Simulation summary

Within PBEsol, BaCaMg8Y2 (P3m1) is found to have a volume per atom of 27.4 Å³ per atom.
Bi_W in WMoSe₄ (P3̄m1, No. 164) (doped with 16.7% bismuth) was studied in PBE+D3(BJ), where its unit-cell edge length a equals 3.342 Å, its lattice parameter c equals 25.34 Å, its doped-site bond distance d_avg, averaged over the 6 nearest neighbours equals 2.803 Å and its change in average atomic volume equals 3.470 %.